DFT results

We ran PBEsol on the Fe-Co-Ni compound Fe7Co5Ni2 [P2/m] ((001) in-plane biaxial strain of +1%) and found that its density of states within about 0.4 eV of the Fermi level is 0.955 states/eV per atom, its spin polarisation near the Fermi level is -66.61 %, its largest spin moment on one atom is 2.713 μB, its energy relative to the unstrained cell is 1.645 meV/atom and its mean in-plane stress, positive in tension is 2.820 GPa.

When a two-dimensional (2D) nanosheet of tantalum tin selenide (TaSnSe4) is calculated with PBE, the density of states within about 0.2 eV of the Fermi level is 0.408 states/eV per atom.